Calculations on Ga₃PdLa₂ (Fmmm) with r2SCAN yield an elastic constant (C55) of 8.1 GPa and an elastic constant (C66) of 18.0 GPa.

Calculations on MnCuBi₂Se₅ (Cmc2₁) with r²SCAN+rVV10 yield an elastic constant (C44) of 12.8 GPa.

Calculations on CoFe₂Si (Pmmm) with r2SCAN yield an elastic constant (C11) of 178 GPa.

Calculations on Ti8FeRh3 (P4/mmm) with r2SCAN yield an elastic constant (C12) of 79.6 GPa.

With r2SCAN, we obtain for Ir₃Mg₂Ge (R3̄m) an elastic constant (C11) of 299 GPa, an elastic constant (C12) of 143 GPa, an elastic constant (C13) of 116 GPa, an elastic constant (C33) of 310 GPa, an elastic constant (C44) of 58.4 GPa and an elastic constant (C14) of 23.1 GPa.

With r2SCAN, we obtain for Mg8RuGa2 (C2/m) an elastic constant (C55) of 17.9 GPa and an elastic constant (C25) of 0.9 GPa.

With r2SCAN, we obtain for Sc₅CSe₄ (I4/m) an elastic constant (C16) of 2.7 GPa.

With r²SCAN+rVV10, we obtain for Nd3Te4 (I-43d) an elastic constant (C12) of 43.2 GPa and an elastic constant (C44) of 21.8 GPa.

Calculations on MnTi₃P₆O₂₄ (R3) with r²SCAN+U yield an elastic constant (C12) of 8.3 GPa, an elastic constant (C44) of 57.1 GPa and an elastic constant (C14) of -8.8 GPa.

With r2SCAN, we obtain for MnNiAs2 (Pmn21) an elastic constant (C13) of 28.3 GPa and an elastic constant (C33) of 102 GPa.

With r²SCAN+U, we obtain for MnMgAsO₆ (P3̄1c) an elastic constant (C15) of -7.8 GPa.

With r2SCAN, we obtain for In₃Ag₄MgLa₂ (P4̄m2) an elastic constant (C12) of 42.4 GPa.

Calculations on CaIrGe2 (Cmcm) with r2SCAN yield an elastic constant (C66) of 11.6 GPa.

Calculations on In₂Zn₃Pd₄ (C2/m) with r2SCAN yield an elastic constant (C46) of 3.7 GPa.

With r2SCAN, we obtain for Ag5Zn2Al2 (P-1) an elastic constant (C15) of 0.1 GPa.

Calculations on Fe₇Mn₂ (P3̄m1) with r2SCAN yield an elastic constant (C13) of 58.4 GPa and an elastic constant (C44) of 55.3 GPa.

With r2SCAN, we obtain for Fe₃Ti (P4/mmm) an elastic constant (C66) of 78.8 GPa.

With r2SCAN, we obtain for Zr₃La₂Si₄ (P2₁/c) an elastic constant (C25) of 1.9 GPa and an elastic constant (C35) of -2.2 GPa.

With r²SCAN+rVV10, we obtain for Ba₂AsTe₄ (P2₁/m) an elastic constant (C46) of -0.5 GPa.

Calculations on NiTi₂Ge₂ (C2/m) with r2SCAN yield an elastic constant (C46) of 2.0 GPa.

With r2SCAN, we obtain for Ga₄ZnPt₃La₂ (P4̄m2) an elastic constant (C44) of 25.8 GPa.

Calculations on BiVTi (I4/mmm) with r²SCAN+rVV10 (remark: elastically unstable) yield an elastic constant (C11) of 106 GPa and an elastic constant (C12) of 45.3 GPa.

With r²SCAN+rVV10, we obtain for BiCdSb (P1) an elastic constant (C55) of 13.2 GPa, an elastic constant (C14) of 1.5 GPa and an elastic constant (C15) of 11.7 GPa.

Calculations on Pt₂IrLa₄ (C2/m) with r2SCAN yield an elastic constant (C11) of 52.3 GPa.

With r2SCAN, we obtain for Ir₃RhLa₂As₄ (P4̄m2) an elastic constant (C66) of 28.5 GPa.

Calculations on CuCo₄Hf (F4̄3m) with r2SCAN yield an elastic constant (C44) of 53.6 GPa.

Calculations on Mn₅CaO₇ (P2₁/m) with r²SCAN+U yield an elastic constant (C46) of -2.1 GPa.

With r2SCAN, we obtain for RuV₇ (Im3̄m) an elastic constant (C44) of 24.2 GPa.

Calculations on Y8PtAs3Se4 (R-3m) with r2SCAN yield an elastic constant (C11) of 115 GPa.

With r2SCAN, we obtain for Ni₃LaSi (P4mm) an elastic constant (C66) of 30.4 GPa.

Calculations on V₁₂Si₃P (Pmmm) with r2SCAN yield an elastic constant (C44) of 88.9 GPa, an elastic constant (C55) of 90.0 GPa and an elastic constant (C66) of 84.4 GPa.

With r2SCAN, we obtain for Mo₂V₉ (C2/m) an elastic constant (C15) of 20.4 GPa and an elastic constant (C25) of -30.4 GPa.